Computed values

cubic carbon (C) in Fd-3m, No. 227, substitutional La, zero net charge, N↑ − N↓ = 1 by HSE06 (partly with r2SCAN force constants) + T-matrix and Boltzmann transport (remark: the same calculation in r2SCAN missed its lab check; leaves out scattering by the defect's spin or reorientation; rough, as it's largely extrapolated to long waves; rough, as its electronic state depends on the k-points; the force constants are rough) -> κL at 300 K with 1 × 10²¹ defects/cm³ 90.0 W/(m·K)